Computed values

initially bare bixbyite Y2O3(111), after adsorbing 9.3 HCl per nm², 1.94 nm² cell by r²SCAN+rVV10 (remark: a rebuilt layer, which a real surface needn't reach; from a provisional projection) => mean ICOHP of the intact back bonds to O before the modification (surface Y bonded to 2 Cl of the added atoms) -3.61 eV, mean ICOHP of the intact back bonds to O after the modification (surface Y bonded to 2 Cl of the added atoms) -3.41 eV